Q: What does RPBE at r²SCAN's lattice give for a C–O defect pair (C_B–O_N) in c-BN (charge -1, Cs symmetry, atom: the defect's C, with 2 N and 1 B as neighbours)?
A: The Einstein wavenumber ν̃_E in the stiffest direction with the remaining atoms held fixed is 1033 1/cm.

Task: estimate the PBEsol on rescaled r²SCAN geometries result for P at an interstitial site (P_i) in RuO2 in #136 (most stable site, P next to 3 O, host Ru displaced off the lattice sites, P taken from PH3 with release of H2) (remark: not checked against measurements; run without spin, though r2SCAN would give the crystal moments).
Answer: solution energy E_sol excluding zero-point energy 0.32 eV and impurity solution energy after r2SCAN zero-point correction 0.20 eV

Task: estimate the HSE06 on r²SCAN geometries result for a Zn atom (bonded to 4 O; 2.34 Å from the defect) at interstitial H (charge -1; as a hydroxyl; nearest metals Zn at 2.3 Å, Zn at 2.4 Å, In at 2.5 Å, Zn at 2.7 Å and Ga at 2.8 Å) in amorphous multicomponent oxide with In, Ga and Zn cations in a mole ratio of 5:1:3 (remark: such values missed their lab check; a learned potential made the glass; the structure isn't a minimum in HSE06; it may ionize in a larger cell; metals trap two of the electrons, and in HSE06 such forms are almost never as stable as charge +1; includes a lasting rearrangement of the glass).
Answer: C_Q(⁶⁷Zn) 20.7 MHz

Task: estimate the PBEsol on HSE06 geometries result for Ru on Ga's site in wurtzite GaN in P63mc (charge -1, spin 2, about Cs symmetry) (remark: the ground state is unsure).
Answer: spin population summed over all Ga atoms 0.27 electrons, spin population summed over all N atoms 0.96 electrons and spin population summed over all Ru atoms 2.77 electrons

Q: What does r²SCAN on HSE06 geometries give for C on Al's site next to Si on Al's site in alpha-Al2O3 in R-3c (charge +1, spin 1/2, about C3 symmetry)?
A: The spin population summed over all Al atoms is 0.05 electrons, the spin population summed over all C atoms is 0.69 electrons, the spin population summed over all O atoms is 0.26 electrons and the spin population summed over all Si atoms is 0.00 electrons.

Task: estimate the HSE06 + transition-state theory with r²SCAN prefactors result for an O vacancy holding one H in amorphous In-Si oxide (In:Si = 14:1) (mean over sites) (remark: a learned potential made the glass; not checked against measurements; in r2SCAN it would probably ionise first at some sites).
Answer: log10(k/s⁻¹) for the lowest-barrier M–H → hydroxyl conversion at 100 °C, q = +1 0.0, log10(k/s⁻¹) for the lowest-barrier M–H → hydroxyl conversion at 250 °C, q = +1 3.8 and log10(k/s⁻¹) for the lowest-barrier M–H → hydroxyl conversion at 400 °C, q = +1 5.9

Task: estimate the r²SCAN+rVV10 result for the reaction Si2Cl6(g) + H* → SiCl3* + SiHCl3(g) (exchange with a surface group; the two bonds swap partners) at a surface Ge atom on H-covered Ge(110) (1.36 nm² cell) (remark: not checked against measurements).
Answer: forward reaction barrier from the adsorbed state 2.42 eV, TS energy vs. separated reactants 2.06 eV, backward barrier from the adsorbed products 2.77 eV and overall energy barrier including desorption (largest rise from any state to a later one) 2.42 eV

Task: estimate the r²SCAN result for Cd on In's site next to P on In's site in zinc-blende InP in F-43m (charge +1, Cs symmetry) (remark: further local modes may be missing).
Answer: interatomic distance d_P–P from the defect P, averaged over 4 adjacent P atoms (single-k-point calculation, 64-site supercell) 2.260 Å and total spin magnetic moment 0 μB

Q: What does r²SCAN+rVV10 give for the tetragonal SrTiO3(001) surface with SrO termination, bare to begin with, plus 7.4 adsorbed HBr per nm² (1.21 nm² cell) (remark: a rebuilt layer, which a real surface needn't reach)?
A: The ⟨q_Bader⟩ before modification, surface Sr sites taking up 1 added Br is 1.61 e, the Q_Bader (mean, after modification) of surface Sr bonded to 1 added Br is 1.64 e, the mean Sr–O back-bond length before modification, for back bonds that stay intact, surface Sr bonded to 1 of the added Br is 2.677 Å and the mean Sr–O back-bond length after modification, intact back bonds of surface Sr bonded to 1 added Br is 2.696 Å.

Task: estimate the PBEsol on r²SCAN geometries result for the recoil ejection of O from the surface of (100) surface of TiN, initially bare, where 11.2 N per nm² are each replaced by 2 O (kick along the outward normal to the O atom, which has 2 O-Ti bonds to the surface and lies 0.08 Å below the highest atom, 0.71 nm² cell at 0 K) (remark: not checked against measurements).
Answer: energy to remove a neutral O atom to infinity without relaxation 9.61 eV

Task: estimate the optB86b-vdW on r²SCAN geometries result for vacancy-mediated migration of Ge in WSi2 in #139 (on Si's site, paired with a vacancy of Si, rich limits set by the pure elements or spontaneous vacancies, ignoring other compounds) (remark: the same calculation in r2SCAN missed its lab check; may not be converged with the cell's size; diffusion in real samples may be far faster).
Answer: Q with thermal equilibrium vacancies (W-rich limit) 2.02 eV and Q with thermal equilibrium vacancies (Si-rich limit) 2.48 eV

Task: estimate the r²SCAN+rVV10 result for polar orthorhombic (Pca21) ZrO2 with N on 3.12% of the anion sites and compensating vacancies on 1.56% of the O sites ((001) film at +2% biaxial strain, Zr32O61N2 cell, uniform polarization reversal with the polar and spacer layers swapping roles) (remark: not checked against measurements; the path passes a structure below both polar states).
Answer: switching barrier E_b 28.1 meV per formula unit

Task: estimate the harmonic transition-state theory on r²SCAN+rVV10//rev-vdW-DF2 result for the reaction NiCl2* + H* → NiCl* + HCl* on Ni-terminated δ-Ni2Si(100) (axes b < a < c) precovered with 11.5 H per nm² (1.05 nm² cell) (remark: the same calculation in rev-vdW-DF2 missed its lab check on clean surfaces' barriers; an adsorbed state may be short-lived; the layer rearranges into a higher form than its reference, and a lower one may exist; the path's real top is probably higher; only an estimate, as no saddle converged).
Answer: common logarithm of the rate constant of the back reaction in s⁻¹ per site, at 300 °C and unit coverages 5.5

Task: estimate the r²SCAN+rVV10 on rescaled rev-vdW-DF2 geometries result for O absorbed interstitially just under the Al-terminated NiAl(100) surface (the most weakly bound atom of an adsorbed layer of 10.6 O atoms/nm² (7 per cell), with the others left on the surface, most stable site up to 2.15 Å deep) (remark: the same calculation in rev-vdW-DF2 missed its lab check on pure metals; the layer reconstructs the surface, and other reconstructions may be lower; a whole plane shifted sideways, so it may depend on the slab's size; metastable, as a structure with a displaced host atom lies lower; reference state: metastable, as a structure with a displaced host atom lies lower).
Answer: energy referenced to oxygen adsorbed on the surface 1.46 eV

Q: What does RPBE//r²SCAN+rVV10 give for the reaction O-GaMe2* + AcOH → O-GaMe(OAc)* + CH4 (co-reactant's ligand exchange; following O-H* + GaMe3 → O-GaMe2* + CH4; the grafted Ga is bonded to one O and one OH of the surface) on α-cristobalite SiO2(101) with 4.9 single silanols per nm² (1.63 nm² cell) (remark: not checked against measurements; includes a rearrangement after desorption)?
A: The gaseous product desorption energy is -0.48 eV.

Q: What does transition-state theory on HSE06-D3(BJ)//r²SCAN+rVV10 give for the reaction O-H* + Ga(NMe2)3 → O-Ga(NMe2)2* + HNMe2 (first ligand exchange) on hydroxylated m-HfO2(-111) with 2.3 terminal and 2.3 bridging OH groups per nm² (1.31 nm² cell) (remark: r2SCAN+rVV10 missed its lab check on barriers; the reference surface relaxed to a lower form; the surface rearranged as it relaxed)?
A: The log10 k_ads→TS (k in s⁻¹) at 100 °C is 8.0, the log10 k_ads→TS (k in s⁻¹) at 200 °C is 9.2, the log10 k_ads→TS (k in s⁻¹) at 300 °C is 10.0 and the log10 k_ads→TS (k in s⁻¹) at 400 °C is 10.5.

Q: What does r²SCAN give for H-decorated O vacancy near the interface of amorphous HfO2 on amorphous Al2O3 (0.1 Å into the amorphous Al2O3 from interface 1) (remark: one site in one model; one charge is only metastable; the glass itself may hold the carrier; the passivant doesn't stay bonded at the defect; the defect moves or rebonds away from this site; its depth differs with its charge; the same calculation in HSE06 missed its lab check)?
A: The +4/+3 CTL referenced to the VBM of amorphous HfO2 is -0.57 eV.

Q: What does r²SCAN+rVV10 give for Bi/Rh(100) (single adatom) (remark: this method missed its lab check on barriers; the program warned about an electronic state)?
A: The lowest-barrier direction's hop activation energy is 0.903 eV.

Task: estimate the RPBE on rescaled rev-vdW-DF2 geometries result for outward diffusion of B at the ferromagnetic Ni(100) surface (1.8 B atoms/nm², from its most stable site up to 2.15 Å deep to that on the surface) (remark: not checked against measurements; a host atom moved far off its site).
Answer: E_a (overall, without ZPE) 0.57 eV

Task: estimate the r²SCAN molecular dynamics result for the recoil ejection of Cu from the surface of (110)-oriented copper with 11.2 × 10¹⁴ chlorine atoms/cm² added to its bare surface (kick along the outward normal to the Cu atom, which has 3 Cu-Cu and 3 Cu-Cl bonds to the surface and lies 0.84 Å below the highest atom, 0.72 nm² cell at 0 K, one trajectory after a recoil of 4.862 eV, the departing fragment being the kicked atoms with any ligands that hung on them, less any that have broken away).
Answer: F_max, restoring force on the departing fragment 2.19 eV/Å and rise of the departing fragment at the peak restoring force 2.67 Å

Task: estimate the r²SCAN result for Si on La's site next to Sr on La's site in hexagonal La2O3 in P-3m1 (charge 0, C1 but nearly Cs symmetry, local vibrational mode: the 2nd highest of 4).
Answer: mode kinetic energy fraction on the defect Si 0.47, fraction of the mode's kinetic energy on one O atom 1.66 Å from the defect Si atom 0.26, fraction of the mode's kinetic energy on one O atom 1.65 Å from the defect Si atom 0.24 and tilt of the defect Si atom's oscillation direction away from the c-axis 86 °

Q: What does r²SCAN give for HfO2 + 6.25 at.% In (cation basis), orthorhombic Pbca, antipolar, with 1.56% of O sites empty to balance the dopant charge (clamped to the polar phase's (001) plane at 0% biaxial strain, in its own lowest orientation, one quasi-random Hf30In2O63 cell) (remark: not checked against measurements)?
A: The energy relative to the polar o-phase (Pca2_1) film is -11.3 meV per formula unit.

Q: What does HISS give for a Sn–vacancy defect pair (Sn_Ga–V_In) in InGaZnO4 in #10 (with its cations ordered, on the In site with 6 O neighbours at a mean 2.19 Å, net spin 1 μB at charge -1 and 0 μB at charge -2) (remark: the same atoms are lower as another defect; such values missed their lab check)?
A: The vertical transition energy for radiative electron capture, initial charge state -1 is 0.86 eV, the Franck-Condon photoionization energy for electron release from charge -2 is 3.50 eV, the vertical emission energy for radiative hole capture at charge state -2 is 0.54 eV and the vertical valence-band-to-defect transition energy, initial charge -1 is 3.18 eV.

Task: estimate the HSE06 ΔSCF on r²SCAN geometries result for a Pt–Zn defect pair (Pt_Si–Zn_Si) in Si (charge 0, atom: Zn with 3 Si at 2.35 Å and 1 Pt at 2.48 Å, part of the defect) (remark: such values missed their lab check, which had only other elements; one k-point can split like atoms by about 0.3 eV).
Answer: ΔE_B(Zn 2p) relative to Zn_Si (q = -2) 1.33 eV

Task: estimate the binary-encounter-Bethe (BEB) theory on G0W0 levels//ωB97X-D3(BJ) result for gaseous TiCl3(Me-amd) (name: trichloro(N,N'-dimethylacetamidinato)titanium) (remark: not checked against measurements).
Answer: total ionisation cross section σ_ion for 70 eV electrons 29.2 Å², total ionisation cross section σ_ion for 100 eV electrons 28.3 Å², total ionisation cross section σ_ion for 200 eV electrons 22.3 Å², total ionisation cross section σ_ion for 500 eV electrons 13.0 Å² and total ionisation cross section σ_ion for 1000 eV electrons 7.88 Å²

Q: What does PBEsol on rescaled r²SCAN geometries give for a freestanding 3.11-nm-thick (0001)-oriented thin film of Pt2Al3 in #164 (30 atomic layers, both faces Al-terminated and cut 0.97 Å above the next Pt layer, 300 K, current along [1-100]) (remark: not checked against measurements)?
A: The ballistic Landauer conductance per unit width at μ − E_F = -0.2 eV is 20.5 G₀/nm, the ballistic Landauer conductance per unit width at μ − E_F = -0.1 eV is 20.0 G₀/nm, the ballistic Landauer conductance per unit width at μ − E_F = +0.1 eV is 17.6 G₀/nm and the ballistic Landauer conductance per unit width at μ − E_F = +0.2 eV is 16.4 G₀/nm.

Task: estimate the ωB97M-V//ωB97X-D3(BJ) result for the gas-phase ligand exchange Nb((CH3)3CN)(N(CH3)2)3 + SiH2I2 → Nb((CH3)3CN)(N(CH3)2)2I + SiH2IN(CH3)2 (remark: not checked against measurements).
Answer: enthalpy change from reactants to products at 298 K -95.2 kJ/mol, Gibbs free energy change for the reaction at 100 °C and 1 bar -99.6 kJ/mol, Gibbs free energy change for the reaction at 200 °C and 1 bar -100.2 kJ/mol, Gibbs free energy change for the reaction at 300 °C and 1 bar -100.7 kJ/mol and Gibbs free energy change for the reaction at 400 °C and 1 bar -101.1 kJ/mol

Q: What does HSE give for a Ge–Mg defect pair (Ge_Zr–Mg_Zr) in monoclinic ZrO2 in #14 (in its lowest form at each charge) (remark: not checked against measurements)?
A: The ΔV_rel (q = -2, E_F = E_V) is -2.4 Å³, the Ω_rel for q = -2 with E_F at the conduction-band minimum is -1.3 Å³, the biaxial strain coefficient of the formation energy ((001) plane, tensile strain positive) in charge state -2, Fermi energy at the valence-band maximum is 95 meV/% and the linear coefficient of E_f(ε) for uniaxial stress in the [100] direction, ε > 0 in tension, charge state -2, ε_F at the VBM is -58 meV/%.

Q: What does ωB97X-D3(BJ) give for gaseous MgCp(vinyl)⁺ (doublet, cation of: (cyclopentadienyl)(vinyl)magnesium)?
A: The Hirshfeld charge of the magnesium atom is 0.65 e, the charge on the Cp moiety from Hirshfeld population analysis is -0.03 e, the net charge on the vinyl ligand from Hirshfeld population analysis is 0.39 e, the net Hirshfeld spin population at the Mg site is 0.07, the Hirshfeld spin population ρ_s(Cp) is 0.01 and the Hirshfeld spin population on the ethenyl ligand is 0.92.

Task: estimate the ωB97M(2) with measured sublimation enthalpies and rev-vdW-DF2's formation energy of the solid result for the 1:2 reaction of gaseous RhCl(CO)2 and Al(CH3)3 yielding one formula unit of solid RhAl plus Al(CH3)2Cl(g), 2 CO(g) and 4 CH3(g) (remark: the same calculation in ωB97M-V missed its lab check).
Answer: ΔH_298K for the reaction 3.42 eV

Q: What does r²SCAN with semicore states give for an O atom (bonded to 2 In, 1 Ga and 1 Zn at 1.98 to 2.24 Å) in amorphous multicomponent oxide with In, Ga and Zn cations in a mole ratio of 1:3:2 (defect-free, quenched sample 6) (remark: such values missed their lab check; a learned potential made the glass)?
A: The ¹⁷O quadrupolar coupling constant C_Q is 3.17 MHz.

Q: What does r²SCAN give for cleavage through a sheet of B on Si sites in the (001) plane of MoSi2 in I4/mmm (C11b structure, 2.44 B per nm² or 1 per 4 primitive cells of the plane, neutral cell, cut between atomic planes 1.33 Å apart, with Si outermost on both sides, with B in the crystal before cleaving)?
A: The B Bader charge is -0.54 e, the shortest boron-silicon distance is 2.394 Å and the length increase ΔL perpendicular to the sheet is -0.03 Å.